[r²SCAN] Be₂Sn₂AsP₃ in C2, No. 5: effective mass of the hole polaron = 0.31 mₑ
[r2SCAN+rVV10 and r2SCAN] ZnBeTe₂ in Pmn2₁, No. 31: effective mass of the hole polaron = 0.41 mₑ
[r²SCAN] AlNbO₄ in Pnc2, No. 30: effective mass of the hole polaron = 7.3 mₑ
[r²SCAN] Th₂N₂S in P3̄m1, No. 164: effective mass of the hole polaron = 1.5 mₑ
[r2SCAN+rVV10 and r2SCAN] 3R-Lu₂CCl₂: effective mass of the hole polaron = 4.8 mₑ
[r²SCAN] Ta2FePtSn2 in I-42d: effective mass of the hole polaron = 1.6 mₑ
[r2SCAN+rVV10 and r2SCAN] Bi6SnSe10 in R-3m: effective mass of the hole polaron = 0.48 mₑ
[r2SCAN+rVV10 and r2SCAN] Ca4Bi2O in I4/mmm: effective mass of the hole polaron = 0.39 mₑ